* Ca$_4$N$_2$F (R$\bar{3}$m): r2SCAN meta-GGA net moment 0.00 μB/atom
* Rb4Gd2MgHfO8 (Cmcm): r2SCAN+rVV10 net moment 0.00 μB/atom
* CrFe$_2$Pt$_4$ (P4/mmm): r2SCAN meta-GGA (remark: the magnetic order is undecided) net moment 0.00 μB/atom
* GaZrNbO6 (P321): r2SCAN meta-GGA net moment 0.00 μB/atom
* Fr$_2$O (P$\bar{3}$m1): r2SCAN+rVV10 net moment 0.00 μB/atom
* Zn$_3$MoS$_4$ (P$\bar{4}$2m): HSE06 hybrid DFT (remark: the magnetic order is undecided) net moment 0.00 μB/atom
* SmRh$_2$Si$_2$ (I4/mmm): r2SCAN meta-GGA (remark: 4f moments left out) net moment 0.00 μB/atom
* Be$_2$B$_5$C$_5$ (P2$_1$/m): r2SCAN meta-GGA net moment 0.00 μB/atom